First-principles data

Compound & Method & Remark & Valence band maximum relative to the vacuum level [eV] & Conduction band minimum relative to the vacuum level [eV] \\
\hline
Si(111), with one F on each top Si atom & HSE06+D3(BJ)//r²SCAN+rVV10 & an idealized termination; a thin slab's edges, which may be those of its other face & -7.07 & -5.48 \\
monolayer WSe2 under 3% of biaxial tension & r²SCAN+rVV10 & a thin slab's edges, which may be those of its other face & -5.46 & -4.14 \\